First-principles data

With one-shot HSE06 on r²SCAN+rVV10 orbitals and geometries, we obtain for a free-standing (001) film of 6 cation layers cut from monoclinic (P21/c) ZrO2 (2×1 cell, bare, doped with 1 La for Zr and 1 interstitial H per 54 Å² cell, dopants in the outermost cation layer) (remark: the same calculation in r2SCAN+rVV10 missed its lab check) an E_seg(La) relative to mid-slab sites (negative if the segregated site is preferred) of -2.164 eV per La.